Simulation summary

Crystal & Space group & System & observed & Method & Remark & Result \\
\hline
Tl2Cd3PoTe3 & P2_1/m, #11 & - & - & r2SCAN+rVV10 & - & total magnetic moment per atom 0.0 Bohr magnetons per atom \\
Th3Ni2PdIn3 & P-62m & no spin & - & r2SCAN meta-GGA & - & G-modulus 39 GPa; Young's modulus E 105 GPa \\
BaPa2TiN5 & Immm & - & - & HSE06 hybrid DFT & - & mean atomic volume 14 Å^3/atom \\
manganese(II) metaphosphate & I-42m, #121 & - & - & r2SCAN, Reuss's bound at 300 K & - & Reuss bulk modulus KR at 300 K (r2SCAN) 20 GPa \\
vanadium monoxide & Pmmn, #59 & - & VO (rock-salt, Fm-3m): density = 5.758 g/cm³ (287 K) & r2SCANh & - & calculated Eg (direct) 3.24 eV; theoretical density 5.66 g/cc \\
CsFeMo2O8 & P-3m1, #164 & - & - & PBEsol+DMFT at 600 K & - & magnetic-ion contribution to the states at the poorer edge of that gap 4 % \\
Sm2CuIn3 & Pmm2, #25 & - & - & r2SCAN meta-GGA & 4f levels left out & calculated band gap Eg 0.0 eV \\
Ba3Cu5O10 & P-1 & - & - & r2SCAN meta-GGA & - & largest site-resolved magnetic moment 0.50 Bohr magnetons; saturation magnetization 0.00 T; magnitude of the spin polarisation P at the Fermi energy 0.0 %; energy of the lowest non-ferromagnetic order relative to the ferromagnetic state -5 meV per magnetic atom \\
Th6Bi2Sb & I4/mmm, #139 & - & - & r2SCAN+rVV10 & - & theoretical density 11.43 g/cc; E_coh 5.76 eV atom⁻¹; electronic density of states at the Fermi level N(EF) 0.73 per eV per atom \\
OsTeS & P2_13, #198 & - & - & DFT (PBE) & - & theoretical density 10.34 g/cc; E_hull (compound itself excluded from the hull) 78 meV atom⁻¹; E_coh 4.76 eV atom⁻¹ \\
H4POBr & P1, #1 & - & - & HSE06 hybrid DFT & - & calculated band gap Eg 4.5 eV \\
RbCo2In9 & P6/mmm, #191 & - & - & r2SCAN meta-GGA & - & theoretical density 7.23 g/cc; E_coh 2.76 eV atom⁻¹; electronic density of states at the Fermi level N(EF) 0.23 per eV per atom \\
Mn5B2P & I4/mcm, #140 & double counting: fixed, kelvin: 600 & - & PBEsol+DMFT at 600 K with a fixed double counting, paramagnetic & - & energy gap from paramagnetic DMFT 0.0 eV; largest dynamically screened local magnetic moment along a single axis in the paramagnetic phase (DMFT) 1.5 Bohr magnetons; maximum DMFT instantaneous local moment √⟨m_z²⟩ 2.36 Bohr magnetons \\
CsYF3 & Pm-3m, #221 & - & - & r2SCAN meta-GGA & - & theoretical density 4.72 g/cc; E_hull (compound itself excluded from the hull) 349 meV atom⁻¹; E_coh 4.74 eV atom⁻¹; electronic density of states at the Fermi level N(EF) 0.55 per eV per atom \\
NaCuZrS3 & Cmcm, #63 & - & - & r2SCAN meta-GGA & - & theoretical density 3.87 g/cc; E_coh 4.67 eV atom⁻¹ \\
BaBeNpN3 & Cmcm, #63 & - & - & r2SCAN meta-GGA & - & largest site-resolved magnetic moment 1.92 Bohr magnetons; saturation magnetization 0.26 T \\
GeSb4Se4 & P-3m1, #164 & - & - & HSE06 with spin-orbit coupling & - & Eg,dir − Eg (HSE06+SOC) 0.04 eV; SOC-induced band gap narrowing (HSE06) -0.20 eV \\
CaTiN2 & P2/c & temperature: 800 & - & PET-MAD, by heating in classical dynamics & - & first structural phase transition temperature (change in average-structure symmetry, MD with a universal MLIP) 275 K \\
TiCrP & Pnma, #62 & - & - & r2SCAN meta-GGA & - & K0 152 GPa \\
LiLaPtSn & F-43m, #216 & - & - & DFT (PBE) & - & theoretical density 9.00 g/cc; E_coh 4.47 eV atom⁻¹ \\
rubidium hexafluorobromate & Fm-3m, #225 & - & - & PBE0 & - & calculated band gap Eg 6.2 eV \\
K2AgAsSe4 & I-42m & element: Ag & - & PBEsol, harmonic & - & PBEsol rms displacement of Ag along one axis at 298 K 0.228 Å \\
ZnCrWO7 & P2_1, #4 & - & - & r2SCAN meta-GGA & - & total magnetic moment per atom 0.0 Bohr magnetons per atom \\
LiBe2(BO3)F2 & R32 & - & - & r2SCAN meta-GGA & - & theoretical density 2.42 g/cc; E_hull (compound itself excluded from the hull) 136 meV atom⁻¹; E_coh 5.76 eV atom⁻¹ \\